{"compound": "AsLa4", "space_group": "No. 221", "method": "SevenNet-0 (machine-learned potential)", "E_form [eV atom⁻¹]": -0.37}
{"compound": "AuHK2", "space_group": "No. 166", "method": "rSCAN", "remark": "doubtful: it includes the strain energy of another functional's geometry", "E_form [eV atom⁻¹]": -0.22}
{"compound": "C6Si3Ta2Ti", "space_group": "No. 156", "method": "DFT-LDA", "remark": "doubtful: it includes the strain energy of another functional's geometry", "E_form [eV atom⁻¹]": 0.02}
{"compound": "Ag5Sr", "space_group": "No. 216", "method": "mBEEF", "E_form [eV atom⁻¹]": -0.19}
{"compound": "La2O6SnSr", "space_group": "No. 146", "method": "r2SCAN+D3(BJ)", "remark": "doubtful: it includes the strain energy of another functional's geometry", "E_form [eV atom⁻¹]": -3.06}
{"compound": "Ag6Ga", "space_group": "No. 12", "method": "r²SCAN", "E_form [eV atom⁻¹]": 0.01}
{"compound": "Ta2WNbP4", "space_group": "P-6m2", "method": "vdW-DF2", "E_form [eV atom⁻¹]": -0.59}
{"compound": "CaNNbO2", "space_group": "No. 108", "method": "HSE", "E_form [eV atom⁻¹]": -2.34}
{"compound": "PtRhTa", "space_group": "No. 194", "method": "HSE", "E_form [eV atom⁻¹]": -0.71}
{"compound": "CrRuTaTi", "space_group": "No. 99", "method": "MACE-MPA-0 (machine-learned potential)", "E_form [eV atom⁻¹]": -0.36}
{"compound": "AgK5O2S", "space_group": "No. 123", "method": "SevenNet-l3i5 (machine-learned potential)", "E_form [eV atom⁻¹]": -1.03}
{"compound": "AgGa2LiS4", "space_group": "No. 121", "method": "mBEEF", "E_form [eV atom⁻¹]": -0.87}